Calculated properties

| Crystal | Space group | Case | Method | Remark | E_vac − E_VBM [eV] |
|---|---|---|---|---|---|
| NaIrS2(10-10) slab | P-3m1, #164 | 15.7 Å film | DFT-PBEsol | - | 4.4 |
| LiBC(11-20) slab | P63/mmc, #194 | 8.2 Å film | HSE06@PBE | - | 4.8 |
| orthorhombic BiMnO3(100) slab | - | 5.6 Å film | DFT (r2SCAN) | - | 5.2 |
| Li2BaSrSb2(11-20) slab | P-3m1, #164 | 9.7 Å film | hybrid DFT (HSE06) | - | 3.6 |
| YSc4N5(100) slab | I4/m, #87 | 10.8 Å film | DFT (r2SCAN) | - | 3.6 |
| BiSbS3 | C2/m, #12 | 2D form, 2 layers | vdW-DF2 | - | 6.4 |
| KCuH2(110) slab | C2/m, #12 | 16.6 Å film | hybrid DFT (HSE06) | - | 3.7 |
| Cs2KCrBr6 | Fm-3m | (110) surface, 15.7 Å film | DFT (r2SCAN) | - | 6.1 |
| GeI2 | P63mc, #186 | 2D form, 1 layer | MS0 | - | 6.0 |
| Bi3Sb3S4Te5 | P1, #1 | 2D form, 2 layers | DFT (LDA) | doubtful | 4.9 |
| Ba4PBiO | I4mm | (100) surface, 10.2 Å film | DFT (r2SCAN) | - | 2.0 |
| Pd2SeS3 | Pc, #7 | 2D form, 1 layer | DFT (LDA) | - | 5.4 |